Formula, Symmetry, Functional, Result
intermetallic YMgCu, "Cmcm, no. 63", r2SCAN, 4d-projected electron count per Y site in the occupied bands 2.4; mean energy of the filled yttrium 4d states measured from the Fermi level -1.70 eV; 3d-projected electron count per Cu site in the occupied bands 9.7; mean energy of the filled copper 3d states measured from the Fermi level -3.20 eV
intermetallic Sr2CuIn7, "P-4m2, no. 115", r2SCAN, real dielectric function ε_1(633 nm) -5.7; imaginary part of the relative permittivity at 633 nm 27
cesium silver manganese selenide CsAgMnSe2, "I-4m2, no. 119", r2SCAN+rVV10, maximum local spin magnetic moment μ_spin within a sphere 4.29 Bohr magnetons
cesium rubidium potassium iodide Cs3RbK2I6, "C2/m, no. 12", r2SCAN+rVV10, formation energy -1.72 eV/atom